diindium selenide (In$_{2}$Se), (001) slab, thickness of about 9 Å, with substitution of the outermost In by Ag by HSE12s → theoretical band gap 0.0 eV
Sn$_{3}$Cu$_{8}$ (space group C2/m, No. 12) by DFT-r2SCAN → theoretical band gap 0.0 eV
LaYGa2Al2 (space group P-3m1), (11-20) surface, 4.3 Å film by DFT-HSE06 → theoretical band gap 0.0 eV
InZn$_{2}$Ba$_{4}$ (space group R-3m, No. 166), (10-11) surface plane, 4.9 Å thick film by DFT-HSE06 → theoretical band gap 0.0 eV